Computed values

1. RbGaH4 in I-4m2, +4.5% shear strain between [001] and [110]: r2SCAN direction-averaged hole mass m_h (harmonic mean) 0.975 m0
2. sodium indium cobalt oxide (Na3In2CoO6) in C2/m: LAK (remark: doubtful) direction-averaged hole mass m_h (harmonic mean) 3.903 m0
3. scandium aluminum oxide (ScAlO3) in R-3: LDA (remark: doubtful) direction-averaged hole mass m_h (harmonic mean) 1.951 m0
4. AlBN2 in Pmm2, at 2 gigapascals: GLLB-SC (remark: doubtful) direction-averaged hole mass m_h (harmonic mean) 1.163 m0
5. lead titanium tin oxide (Pb2TiSnO6) in I4mm, at 6 gigapascals: PBE direction-averaged hole mass m_h (harmonic mean) 0.609 m0
6. Mg2TiSiO6 in Cm: vdW-DF-cx direction-averaged hole mass m_h (harmonic mean) 3.522 m0
7. WMo3SeTe7 in P3m1, (0001) in-plane biaxial strain of +1.5%: rVV10 (remark: doubtful: the gap is so narrow that the bands may be inverted) direction-averaged hole mass m_h (harmonic mean) 1.027 m0
8. W2Se3Te in P-3m1: PBE+D3(BJ) direction-averaged hole mass m_h (harmonic mean) 1.352 m0, VRH shear modulus G 44.09 GPa, Young's modulus (Voigt–Reuss–Hill average) 104.6 GPa, elastic stiffness coefficient c11 187.0 GPa, elastic stiffness coefficient c12 32.62 GPa